Computed values

| Crystal | Method | d_min(adatom–Si) at the saddle point of the lowest-energy hopping path [angstrom] | Saddle-point height over the outermost atom of the clean surface, lowest-energy hopping path [angstrom] | Bader partial charge at the lowest-barrier hop's transition state [e] | Absolute Hirshfeld spin moment of the adatom at the saddle point of the easiest hop [Bohr magnetons] |
|---|---|---|---|---|---|
| single Pd adatom on bare CoSi2(111), ending in a Si-Co-Si trilayer | r²SCAN+rVV10 | 2.38 | 1.54 | -0.33 | 0.00 |